Computed values

the aqueous cleavage of the Si-Si bond of SiHF2-SiH3 (a cluster model of silicon) by acid hydrolysis with H3O⁺ (3 further explicit waters, etchant at 1 mol/L, associative path) was studied in r2SCAN-D4/SMD//B3LYP-D4 (remark: this method missed its lab check; probably too high, as the hydronium must stay beside the bond), where its Gibbs energy change ΔG for forming the prereaction complex from the separated reactants at 25 °C equals 34.3 kJ/mol, its ΔG_TS1 referenced to the separate reactants (Si–O bond making and H transfer, T = 25 °C) equals 105.9 kJ/mol, its Gibbs free energy of the intermediate (adduct) relative to the separated reactants at 25 °C equals 66.3 kJ/mol, its ΔG(TS2) vs. separated reactants (Si-Si breaks, H transfer, 25 °C) equals 139.9 kJ/mol and its ΔGPC relative to isolated reactants (T = 25 °C) equals -73.7 kJ/mol.
An O atom (bonded to 1 Ga and 3 Zn; 3.50 Å from the defect) at an O vacancy (charge +2; the missing O was bonded to 4 Zn; nearest metals Zn at 2.4 Å, Zn at 2.8 Å, Zn at 3.0 Å, Zn at 3.1 Å and Ga at 3.6 Å) in non-crystalline In–Ga–Zn oxide with [In]:[Ga]:[Zn] = 1:3:6 was studied in DFT (r2SCAN) (remark: not checked against measurements; a learned potential made the glass; includes a lasting rearrangement of the glass; without the cell's charged background, about 0.2 eV higher per unit of positive charge; with the core hole its sign may differ), where its initial-state chemical shift of the O 1s binding energy from its mean in the defect-free film equals 0.91 eV and its O 1s BE shift (initial state only, same atom, defective minus pristine) equals 0.48 eV.